First-principles data

## bare monoclinic HfO2(001), etch step *HfBr2 + HBr(g) → *HfBr2-Br + H (on 1 O), where Br is shared with Hf (HBr splitting its H-Br bond; once the site has reacted with 2 HBr), 1.06 nm² cell
r²SCAN+rVV10 results
remark: not checked against measurements; other bonds change too; the product isn't quite the equation's; the surface is metastable, as it has a lower form
reaction energy relative to the separated reactants: -1.42 eV

## amorphous InGaZnO4 with a low mass density of 5.24 g cm⁻³, O atom (neighbours Ga at 1.86 Å (which has 4 O), Ga at 2.02 Å (5 O), In at 2.24 Å (6 O), In at 2.37 Å (5 O); 3.37 Å from the defect) at an O vacancy (charge 0; the missing O was bonded to 2 Ga and 1 Zn; nearest metals Zn at 1.5 Å, Ga at 1.5 Å, Ga at 2.6 Å, In at 3.3 Å and In at 3.8 Å), 1 eV smearing, energy calibration from the experimental ZnO peak position
r²SCAN with half a core hole results
remark: such values missed their lab check; a learned potential made the glass; includes a lasting rearrangement of the glass
O K-edge absorption threshold (taken at a cross-section of 0.25 Mb): 532.03 eV
O K-edge absorption centroid position in the 528–548 eV window: 539.06 eV
E_peak (O K-edge XAS, peak 1 of 3): 533.6 eV
E_peak (O K-edge XAS, 2nd of 3 peaks): 537.9 eV
energy position of peak 3 of 3 in the O K-edge absorption spectrum: 541.2 eV

## α-cristobalite SiO2(101) surface with 4.9 Cl atoms per nm², surface Cl atom (bonded to Ga of the adsorbate; 0.7 Å above the adsorbate-free surface's top heavy atom) beside reacted GaMe3 (split into C2H6ClGa (with Cl from the slab, with no bond to the surface) and CH3 (on Si)), surface coverage 0.61 nm⁻²
r²SCAN on r²SCAN+rVV10 geometries results
remark: other products may be lower
atoms-in-molecules (AIM) charge on Cl in the ground state: -0.64 e
Bader charge on core-ionised Cl, counting the hole's positive charge: 0.08 e

## amorphous Si3N4 with 4.3 NH2 and 4.3 NH per nm², etch step (*N)3Si(NH2) + HF(g) + NH3(g) → (*N)2SiF(NH2) + *NH + NH3(g) (HF breaking the Si-N back bond, with NH3 as the proton's relay), at the Si that starts bonded to N at 1.73, N at 1.73, N at 1.79 and N at 1.79 Å, whose 1.79 Å bond breaks, 1.16 nm² cell
r²SCAN+rVV10 results
remark: not checked against measurements; its edge-sharing tetrahedra may be unusually reactive; one patch of a glass that a learned potential made; one site of one small amorphous model; other bonds change too; the product has a lower form; the surface is metastable, as it has a lower form
reaction energy from separated reactants to separated products: -0.52 eV
energy of reaction from infinitely separated reactants to surface-bound products prior to desorption: -0.87 eV

## amorphous In-Ga oxide (In:Ga = 2:1), O atom (bonded to 3 In and 1 Ga at 1.87 to 2.43 Å), defect-free, quenched sample 8
r²SCAN with semicore states results
remark: such values missed their lab check; a learned potential made the glass
C_Q (e²qQ/h) of ¹⁷O: -2.99 MHz

## the gas-phase insertion RhCl3 + SiHCl → Rh(SiHCl2)Cl2
transition-state theory with Eckart tunneling on PW6B95-D3(BJ)//ωB97X-D3(BJ) results
remark: the same calculation in ωB97M-V missed its lab check on rates; in ωB97M-V at 300 °C it's limited by collisions, so only an upper bound; a ground state's spin is unsure; overstated, as the saddle lies below the reactants; may be far slower at low pressure
log₁₀ of the rate coefficient in cm³ molecule⁻¹ s⁻¹ at 100 °C in the high-pressure limit: -9.5
log₁₀ of the rate coefficient in cm³ molecule⁻¹ s⁻¹ at 200 °C in the high-pressure limit: -9.5
log₁₀ of the rate coefficient in cm³ molecule⁻¹ s⁻¹ at 300 °C in the high-pressure limit: -9.4
log₁₀ of the rate coefficient in cm³ molecule⁻¹ s⁻¹ at 400 °C in the high-pressure limit: -9.4

## alpha-Al2O3 in R-3c, #167, silicon on the aluminum site, N↑ − N↓ equivalent to 1 μB at q = -2 and 0 μB at q = -3
DD-r²SCAN results
(2-/3-) CTL above the VBM: 8.98 eV
(2-/3-) CTL below the CBM: 1.17 eV

## amorphous Ga2O3, metal atom (of those within 4 Å) whose 1s level changes most at interstitial H (charge +1)
LAK ΔSCF on r²SCAN geometries results
remark: not checked against measurements; a learned potential made the glass; without the cell's charged background, about 0.2 eV higher per unit of positive charge; some sites include a lasting rearrangement of the glass
ΔE_B(Ga 2p) relative to the Ga average in the defect-free film (mean of 31 sites where the atom is Ga): 0.28 eV
ΔE_B(Ga 2p) relative to the Ga average in the defect-free film (minimum of 31 Ga sites): -0.39 eV
highest Ga 2p core-level shift among 31 Ga sites, relative to the mean Ga 2p binding energy of the defect-free film: 0.79 eV
Ga 2p XPS binding-energy shift from the element's average in the defect-free film (mean over the 14 sites 4-fold coordinated by O): 0.39 eV
Ga 2p XPS binding-energy shift from the element's average in the defect-free film (mean over the 14 sites 5-fold coordinated by O): 0.24 eV
Ga 2p XPS binding-energy shift from the element's average in the defect-free film (mean over the 3 sites 6-fold coordinated by O): -0.05 eV

## Ga-Zn-O in the amorphous phase (Ga:Zn at. ratio 1:1), Ga atom (neighbours O at 1.83, 1.84, 1.88 and 1.95 Å; nearest metal Zn at 3.08 Å; 2.71 Å from the defect) at an O vacancy (charge +2; the missing O was bonded to 2 Ga and 1 Zn; nearest metals Ga at 1.9 Å, Zn at 2.0 Å, Ga at 2.7 Å, Ga at 3.3 Å and Zn at 3.4 Å)
r²SCAN ΔSCF results
remark: not checked against measurements; a learned potential made the glass; without the cell's charged background, about 0.2 eV higher per unit of positive charge
core-electron binding energy shift ΔCEBE of Ga 2p from the Ga mean in the defect-free film: 0.73 eV

## GaN, antimony on the gallium site, charge state +1, 1 unpaired electron, free-carrier scattering neglected, defect concentration 1×10²⁰ cm⁻³, directionally averaged
PBEsol (partly with r²SCAN force constants) + T-matrix and Boltzmann transport results
remark: the same calculation in r2SCAN missed its lab check on dopants that give free carriers; the defect's scattering is probably a little low; leaves out scattering by the defect's spin or reorientation
κ_ph at 300 K for a 20 nm phonon-boundary scattering length: 15.7 W m-1 K-1
κ_ph at 300 K for a 100 nm phonon-boundary scattering length: 32.6 W m-1 K-1
κ_ph at 300 K for a 1000 nm phonon-boundary scattering length: 52.3 W m-1 K-1

## bare Ir(111), band of the antisymmetric C-H stretch of CH3 bonded to Si (6 modes per cell) at the reacting site before the step Cl* + SiMe3* → SiMe3Cl (earlier: SiMe3Cl dissociates at its bond to Cl), 1.0 nm² cell
r²SCAN+rVV10 results
remark: such values missed their lab check in r2SCAN+rVV10
harmonic vibrational frequency of the band's lowest mode: 3052 1/cm
position of the band's highest-lying mode in the harmonic approximation: 3070 1/cm

## the reaction H2O* → OH* + H* on Ru(10-15) precovered with 0.6 cymene per nm², 1.69 nm² cell, cymene: p-cymene
harmonic transition-state theory on optB88-vdW//rev-vdW-DF2 results
remark: the same calculation in rev-vdW-DF2 missed its lab check on clean surfaces' barriers; the search may have missed a lower arrangement of the layer; any barrier to entering the layer is left out
log10 of the reactive uptake coefficient at 300 °C, excluding site blocking by the layer: -0.3

## splitting of surface-bound W(CH3)6 into adsorbed W(CH2)(CH3)5 and one hydrogen adatom on the silicon-terminated (112) face of tetragonal WSi2 precovered with 6.4 chlorine atoms per square nanometer, A = 1.24 nm²
RPBE//rev-vdW-DF2 results
remark: the layer has a lower arrangement that the search missed; the surface itself rearranges; the layer rearranges into a higher form than its reference, and a lower one may exist; may include a further rebuilding of the surface; only an estimate, as no saddle converged; the clean surface's value is doubtful
coverage-induced shift of the transition-state energy from its clean-surface value, both relative to the gas phase: 1.05 eV

## gaseous WSF, name: fluorosulfidotungsten
G0W0@ωB97X-D3(BJ)//ωB97X-D3(BJ) results
remark: not checked against measurements
binding energy of occupied level 1, counted from the highest, with levels of like energy grouped: 9.3 eV
binding energy of occupied level 2, counted from the highest, with levels of like energy grouped: 9.4 eV
binding energy of occupied level 3, counted from the highest, with levels of like energy grouped: 9.7 eV
binding energy of occupied level 4, counted from the highest, with levels of like energy grouped: 10.6 eV
binding energy of occupied level 5, counted from the highest, with levels of like energy grouped: 10.8 eV
binding energy of occupied level 6, counted from the highest, with levels of like energy grouped: 11.3 eV

## the reaction CHNH2* → CNH2* + H* on Al/Cu-terminated θ-CuAl2(101)
optB88-vdW//rev-vdW-DF2 results
remark: the same calculation in rev-vdW-DF2 missed its lab check
activation energy (E_a) relative to the adsorbed reactant state: 1.19 eV

## HfO2/GaN(0001) interface with a nearby nitrogen vacancy, 0.9 Å into GaN from interface 2, N-polarity (000-1) face of GaN touching HfO2, 3 bonds to Ga and 1 to Hf
HISS results
remark: one site in one model; one charge is only metastable; the same calculation in HSE06 missed its lab check
Fermi level position above the GaN VBM where the stable charge state changes between -1 and -2: 4.32 eV
Fermi level position above the GaN VBM where the stable charge state changes between -1 and -3: 4.08 eV

## freestanding single-vacancy graphene (one C removed) with one Br atom on it
HSE06-D3(BJ) on r²SCAN+rVV10 geometries results
remark: r2SCAN+rVV10 missed the one such barrier measured; partly strain, at r2SCAN+rVV10's lattice constant
energy relative to an adatom on the pristine sheet, at the transition state for passing through: 3.51 eV

## β-CSi, silver on the silicon site, 3C polytype, charge 0, spin 3/2, about Td symmetry, nucleus: Si with 4 C at 1.88 to 1.89 Å, 5.34 Å from the atom with the most spin, mean of 12 alike
HSE results
local spin population from Voronoi analysis: -0.001 electrons
atomic p spin population ρ_p (PAW sphere): -0.001 electrons

## the reaction MoCp(CO)2(NO)* + O* → Mo(CO)2(NO)* + cyclo[CH(O)CHCHCHCH]* on Mo(321) precovered with 10.8 O per nm², 1.67 nm² cell
RPBE//rev-vdW-DF2 results
remark: the surface itself rearranges; the layer rearranges into a higher form than its reference, and a lower one may exist; only an estimate, as no saddle converged; the clean surface's cell may differ in width; the clean surface's value is doubtful
coverage-induced shift of the transition-state energy from its clean-surface value, both relative to the gas phase: 3.57 eV

## hydrogen-terminated silicon (100)-(2×1) with one hydrogen atom at each end of every dimer, band of the symmetric Si-Cl stretch of Cl bonded to Si (mixed with the Si-Si stretch of Si bonded to three Cl and Si; motion of the slab's own bonds; one mode per cell) at the reacting site after the step Si-H* + SiCl4 → Si-SiCl3* + HCl, simulation cell of 1.2 nm²
r²SCAN+rVV10 results
remark: the product may have lower forms; less sure, as it couples to atoms that were held
proportion of the band due to the named motion: 53 %

## Al2Pt in Fm-3m, #225, fluorite phase, relaxed tensile test along [100], constant confining pressure of 8 GPa, σ and ε referenced to the hydrostatically compressed crystal
RPBE results
remark: past the first instability in r2SCAN
σ_true at 40% tensile strain: 34.4 GPa
σ_true at 42.5% tensile strain: 36.1 GPa
σ_true at 45% tensile strain: 37.5 GPa
σ_true at 47.5% tensile strain: 38.6 GPa
σ_true at 50% tensile strain: 39.6 GPa
σ_true at 52.5% tensile strain: 40.2 GPa

## gas-phase reaction [GaMe2(OAc)]2 → 2 GaMe2(OAc)
a collision-limit estimate on ωB97M(2)//PBE0-D3(BJ) results
remark: not checked against measurements; at the collision or kT/h limit
upper-bound log10 k(p→∞) at 400 °C, with k in s⁻¹: 13.1

## loss of one H atom from adsorbed CHOH to the Hf/N-terminated HfN(100) surface, leaving HCO* and H*
harmonic transition-state theory on RPBE//rev-vdW-DF2 results
log₁₀ of the forward rate constant k_f (s⁻¹) at 200 °C: 6.6
log₁₀ of the forward rate constant k_f (s⁻¹) at 300 °C: 7.6
log₁₀ of the forward rate constant k_f (s⁻¹) at 400 °C: 8.3
log10 of the reverse rate constant in s⁻¹ at 300 °C, per site at unit coverages: -6.0

## reaction AlH(Cp)* → Al(Cp)* + H* on Al/Ir-terminated IrAl(110)
harmonic transition-state theory on r²SCAN+rVV10//rev-vdW-DF2 results
remark: the same calculation in rev-vdW-DF2 missed its lab check on barriers; an adsorbate's ring lies on the surface, and has nearly left its metal; DFT didn't follow the whole path
log₁₀ of the forward rate constant k_f (s⁻¹) at 200 °C: 6.0
log₁₀ of the forward rate constant k_f (s⁻¹) at 300 °C: 7.3
log₁₀ of the forward rate constant k_f (s⁻¹) at 400 °C: 8.1

## HfO4Zr in Pc, #7, aluminum on the hafnium site adjacent to titanium on the hafnium site, ordered alloy, lowest-energy configuration for each charge state
r²SCAN results
remark: not checked against measurements
relaxation volume (charge state -1, electron reservoir at the VBM): -4.8 Å3
relaxation volume ΔV_rel of the -1 charge state, Fermi energy at the conduction band edge: -6.9 Å3
slope of defect formation energy vs. (001) biaxial tensile strain, charge state -1, Fermi level at VBM: 49 meV/%
∂E_form/∂ε for [100] uniaxial loading with free lateral relaxation, tensile strain positive, charge -1, Fermi energy at the VBM: -26 meV/%

## monoclinic O2Zr in P21/c, #14, hydrogen on the oxygen site, O_3c site, defect charge -1, N_def = 1×10²⁰ cm⁻³, scattering by carriers omitted
r²SCAN + T-matrix and Boltzmann transport results
remark: this method missed its lab check on dopants that give free carriers; the change in the bonds probably reaches beyond the atoms calculated; the host's anharmonic force constants fit less well than usual; sensitive to a small gap between the defect's levels
average inverse relaxation time for phonon-defect scattering at 1.5 THz (mass term only): 0.016 ns⁻¹
average inverse relaxation time for phonon-defect scattering at 2 THz (mass term only): 0.050 ns⁻¹
average inverse relaxation time for phonon-defect scattering at 3 THz (mass term only): 0.32 ns⁻¹
average inverse relaxation time for phonon-defect scattering at 4 THz (mass term only): 3.5 ns⁻¹
average inverse relaxation time for phonon-defect scattering at 6 THz (mass term only): 9.7 ns⁻¹
average inverse relaxation time for phonon-defect scattering at 8 THz (mass term only): 24 ns⁻¹

## zinc-blende GeSi, nickel on the silicon site, an ordered alloy, charge -1, spin 1/2, about Cs symmetry, nucleus: Ge with 1 Ni at 2.29 Å and 3 Si at 2.35 to 2.43 Å, 2.29 Å from the atom with the most spin
DD-PBE0 on HSE06 geometries results
remark: not the lowest state that a search found; not HSE06's ground state; the isotropic part lacks core polarization
isotropic component of the germanium-73 hyperfine tensor: 7.99 MHz
⁷³Ge dipolar hyperfine constant T (A∥ = a_iso + 2T): 1.15 MHz

## AsGa, copper on the gallium site adjacent to hydrogen at an interstitial site, N↑ − N↓ equivalent to 1 μB at q = 0 and 0 μB at q = -1
r²SCAN results
remark: depends on the cell's size; this method missed its lab check
(0/-) CTL above the VBM: 0.15 eV
(0/-) CTL below the CBM: 0.81 eV

## amorphous TiSi2O6 network, reaction Si-O + H2O → Si-OH + H-O of one molecule with one Si-O bond, at one 1.61 Å bond picked for a low transition state, with the attacked Si bonded to 4 O, and the leaving O to 1 Si and 2 Ti at angles of 111° and 138° to the bond, at the transition state
r²SCAN+rVV10 results
remark: a learned potential made the glass; other bonds change too; the attacked bond doesn't fully break
wavenumber of the imaginary mode with the remaining glass immobilised: 56 1/cm
leaving-group distance d(Si–O_lg) at the attacked Si: 1.73 Å
Si(attacked)–O(molecule) distance: 2.22 Å
interatomic distance between the reacting molecule's O and the migrating H: 2.13 Å
O(leaving)–H(transferred) distance: 0.97 Å

## gaseous AsO2I, name: iododioxoarsenic
binary-encounter-Bethe (BEB) theory on G0W0 levels//ωB97X-D3(BJ) results
remark: not checked against measurements
total electron-impact ionization cross section at 100 eV: 10.6 Å²
total electron-impact ionization cross section at 200 eV: 8.43 Å²
total electron-impact ionization cross section at 500 eV: 4.96 Å²
total electron-impact ionization cross section at 1000 eV: 3.01 Å²

## diamond (C), substitutional aluminum adjacent to a carbon self-interstitial, charge 0, spin 1/2, about C1 symmetry, nucleus: C with 4 C at 1.52 to 1.56 Å, 2.26 Å from the atom with the most spin
r²SCAN on HSE06 geometries results
remark: in a test radical the isotropic part was over 25% off the all-electron value
isotropic ¹³C hyperfine coupling constant: 42.8 MHz
b(¹³C) (where A∥ = a + 2b): 4.01 MHz